Crystal & Symmetry & Case & Method & Result \\
\hline
ordered Ge$_{1.5}$Sn$_{1.5}$N$_4$ & P$\bar{6}$ & - & optB86b-vdW & electron band mass 0.16 m_e \\
Cd4ZnHgTe6 & Pm & - & PBEsol+D3 & directional harmonic mean hole mass ⟨1/m$_h$*⟩⁻¹ 0.126 m_e; formation energy referenced to the Pm phases of Cd$_2$HgTe$_3$ and Cd$_2$ZnTe$_3$ 2.382 meV/atom \\
ordered In$_{0.5}$Ga$_{0.5}$Se$_{0.5}$Te$_{0.5}$ & R3m & atomically thin sheet, 1L & PBE+D3(BJ) & calculated lowest direct band-gap energy E$_{dir}$ 0.478 eV \\
ordered Ge$_{0.5}$SiSn$_{0.5}$C & Imm2 & (1 0 0) slab, 4.7 Å thick film & GGA-PBEsol & WF 4.67 eV \\
TaNb & P21/m & (100) surface, 8.4 Å film & vdW-DF-C09 & WF 3.56 eV \\
MgPbHfTiO$_6$ & R3m & - & MACE-MPA-0 (machine-learned potential) & E$_{form}$ -2.74 eV per atom \\
Cs$_2$FI & P4/mbm & (1 0 0) slab, 17.4 Å thick film & r²SCAN & ionization energy 3.43 eV \\
Si$_6$ON$_7$ & Pm & closely spaced impurity pair & HSEsol & calculated largest energy gap near the Fermi level 3.644 eV; calculated HOMO-LUMO energy gap ΔE$_{HL}$ 3.644 eV \\